Task: estimate the r2SCAN with spin-orbit coupling result for PtCs₂Te₂S (P1̄).
Answer: Rashba contribution to the spin texture at the conduction band edge (r2SCAN) 0.00 % and r2SCAN VBM valley splitting 0.000 meV

Task: estimate the r2SCAN with spin-orbit coupling result for AlLi₄CsAs₂S (Ibam).
Answer: Rashba contribution to the spin texture at the conduction band edge (r2SCAN) 0.00 % and r2SCAN VBM valley splitting 0.000 meV

Task: estimate the r2SCAN with spin-orbit coupling result for BaLu2Hf4S12 (C2/m).
Answer: Rashba contribution to the spin texture at the conduction band edge (r2SCAN) 0.00 % and r2SCAN VBM valley splitting 0.000 meV

Task: estimate the r2SCAN with spin-orbit coupling result for W₈Sb₁₆O₄₇S (P1).
Answer: Rashba contribution to the spin texture at the conduction band edge (r2SCAN) 0.00 % and r2SCAN VBM valley splitting 0.000 meV

Task: estimate the r2SCAN with spin-orbit coupling result for Sc₂₄GeTe₁₁S₂₄ (Pmmm).
Answer: Rashba contribution to the spin texture at the conduction band edge (r2SCAN) 0.00 % and r2SCAN VBM valley splitting 0.000 meV

Q: What does r2SCAN with spin-orbit coupling give for hafnium dichloride (P6₃/mmc)?
A: The Rashba contribution to the spin texture at the conduction band edge (r2SCAN) is 0.00 % and the r2SCAN VBM valley splitting is 0.000 meV.

Task: estimate the r2SCAN with spin-orbit coupling result for russellite bismuth tungstate.
Answer: Rashba contribution to the spin texture at the conduction band edge (r2SCAN) 40 %, proportion of conduction band edge spin polarization along one axis, r2SCAN meta-GGA 99 %, r2SCAN overall share of conduction-band-edge spins along a single axis 99 % and r2SCAN VBM valley splitting 0.000 meV

Q: What does r2SCAN with spin-orbit coupling give for AlPtNb (F4̄3m)?
A: The Rashba contribution to the spin texture at the conduction band edge (r2SCAN) is 0.00 %, the proportion of conduction band edge spin polarization along one axis, r2SCAN meta-GGA is 50 %, the r2SCAN overall share of conduction-band-edge spins along a single axis is 33 % and the r2SCAN VBM valley splitting is 0.000 meV.

Task: estimate the r2SCAN with spin-orbit coupling result for Sc₇Au₆AgO₁₄ (R3̄).
Answer: Rashba contribution to the spin texture at the conduction band edge (r2SCAN) 0.00 % and r2SCAN VBM valley splitting 0.000 meV